Computed values

formula; space group; theory; result
GeO; Pbcm; r2SCAN+rVV10; nearest-neighbour Ge–O distance 1.92 angstrom
Sr3IrO6; P21/c; r2SCAN meta-GGA; "nearest-neighbour Ir–O distance 1.93 angstrom; nearest-neighbour Sr–O distance 2.41 angstrom"
K2Na(NH2)3; P42/m; r2SCAN meta-GGA; "nearest-neighbour N–H distance 1.02 angstrom; nearest-neighbour Na–N distance 2.34 angstrom; nearest-neighbour K–N distance 2.87 angstrom"
Ca2Ti7O16; R-3; r2SCAN meta-GGA; "nearest-neighbour Ti–O distance 1.91 angstrom; nearest-neighbour Ca–O distance 2.36 angstrom"
Ag3SbSe2S2; C2; r2SCAN+rVV10; "nearest-neighbour Sb–S distance 2.38 angstrom; nearest-neighbour Ag–S distance 2.50 angstrom; nearest-neighbour Sb–Se distance 2.53 angstrom; nearest-neighbour Ag–Se distance 2.57 angstrom"
SrO2; C2/c; r2SCAN meta-GGA; "shortest O–O distance 1.49 angstrom; nearest-neighbour Sr–O distance 2.54 angstrom"
6H-CdI2; P3m1; r2SCAN+rVV10; nearest-neighbour Cd–I distance 2.99 angstrom
AgMgInF6; P42nm; r2SCAN meta-GGA; "nearest-neighbour Mg–F distance 1.99 angstrom; nearest-neighbour In–F distance 2.08 angstrom; nearest-neighbour Ag–F distance 2.34 angstrom"
Ba6Co2ON6; R-3; r2SCAN meta-GGA; "nearest-neighbour Co–N distance 1.72 angstrom; nearest-neighbour Ba–O distance 2.69 angstrom"
Zr2Ti2C3; C2/m; r2SCAN meta-GGA; "nearest-neighbour Ti–C distance 2.12 angstrom; nearest-neighbour Zr–C distance 2.29 angstrom"
NiGeS; Pca21; r2SCAN meta-GGA; "nearest-neighbour Ni–S distance 2.29 angstrom; nearest-neighbour Ge–S distance 2.32 angstrom"
GdNi2P2; I4/mmm; r2SCAN meta-GGA; "nearest-neighbour Ni–P distance 2.27 angstrom; nearest-neighbour Gd–P distance 2.99 angstrom"
Pb3ZrF10; Cmcm; r2SCAN meta-GGA; "nearest-neighbour Zr–F distance 2.05 angstrom; nearest-neighbour Pb–F distance 2.52 angstrom"
KSbO2; C2/c; r2SCAN meta-GGA; "nearest-neighbour Sb–O distance 1.97 angstrom; nearest-neighbour K–O distance 2.66 angstrom"
BaGaH5; P21; r2SCAN meta-GGA; "nearest-neighbour Ga–H distance 1.56 angstrom; nearest-neighbour Ba–H distance 2.67 angstrom; shortest H–H distance 2.70 angstrom"
RuO(PO4); C2/c; r2SCAN meta-GGA; "nearest-neighbour P–O distance 1.53 angstrom; nearest-neighbour Ru–O distance 1.85 angstrom"